DFT results

Crystal	Symmetry	Case	Functional	Remark	Specific surface energy [J/m2]
(110) Bi2In3Sr2 surface	C2/m, monoclinic	14.2 Å thick film	optB88-vdW	doubtful: it includes the strain energy of another functional's geometry	0.49
Co2Pt3	I4/mmm	(110) surface, 7.6 Å film	mBEEF	doubtful: it includes the strain energy of another functional's geometry	1.98
(100) AlB2As3 surface	I-4m2, tetragonal	3.5 Å thick film	rSCAN	doubtful: it includes the strain energy of another functional's geometry	0.67
(11-20) InAgAu2Co surface	P3m1, trigonal	4.3 Å thick film	r²SCAN	doubtful: the cells may differ in a second way, such as a distortion that only some of them made, so their differences needn't come from the stated change	0.79
NiAu2Sn4	C2/m	(001) surface, 11.5 Å film	SevenNet-0 (machine-learned potential)	-	0.49
(10-10) AlYMg surface	P-62m, hexagonal	12.6 Å thick film	LDA	doubtful: it includes the strain energy of another functional's geometry	1.50
(100) rutile RuO2 surface	-	11.2 Å thick film	MACE-MPA-0 (machine-learned potential)	-	1.31
Au2Cu3In	P-62m	(10-10) surface, 8.5 Å film	optPBE-vdW	doubtful: it includes the strain energy of another functional's geometry	0.99
(101) AlCr5 surface	P4/mmm, tetragonal	8.2 Å thick film	GGA-PBEsol	doubtful	3.24
(001) Sc2YN3 surface	P4/nmm, tetragonal	13.8 Å thick film	r2SCAN+rVV10	doubtful: it includes the strain energy of another functional's geometry	1.06
MgHgI2	R-3m	(11-20) surface, 12.3 Å film	GGA-PBEsol	-	0.10
(100) ordered Sr0.5Ca0.5TiO3 surface	I-42m, tetragonal	5.4 Å thick film	MACE-MPA-0 (machine-learned potential)	-	0.75
(100) Al8Nb3 surface	C2/m, monoclinic	9.2 Å thick film	GGA-PBEsol	-	2.06
(110) Cd2OSe surface	Cmc21, orthorhombic	7.2 Å thick film	PET-OMat-S (machine-learned potential)	doubtful: the cells may differ in a second way, such as a distortion that only some of them made, so their differences needn't come from the stated change	0.17
Ba2CuO4	I4/mmm	(001) surface, 12.8 Å film	WC	-	0.41
(11-20) Ti2Hf2C3N surface	R-3m, rhombohedral	7.9 Å thick film	r²SCAN	-	3.39
Ti3Ge	Cmcm	(110) surface, 10.0 Å film	GGA-PBEsol	-	2.26
(100) AuPdPtTi surface	I-4m2, tetragonal	7.9 Å thick film	r2SCAN+SOC	doubtful: it includes the strain energy of another functional's geometry	2.09
WPt5	R32	(10-10) surface, 6.9 Å film	LDA	doubtful: it includes the strain energy of another functional's geometry	2.94
RhAl8	I4/mmm	(100) surface, 12.6 Å film	MACE-MPA-0 (machine-learned potential)	-	0.92
VCr4Al	P4/mmm	(101) surface, 8.2 Å film	r²SCAN	doubtful: it includes the strain energy of another functional's geometry	3.38
(100) CuPd2Zr surface	Pmmn, orthorhombic	4.6 Å thick film	HISS+SOC	doubtful: it includes the strain energy of another functional's geometry	1.54
Sn3Si6C	Imm2	(010) surface, 5.9 Å film	GGA-PBEsol	-	0.99
(100) Ru2LaGeP surface	I4mm, tetragonal	8.3 Å thick film	GGA-PBEsol	-	1.89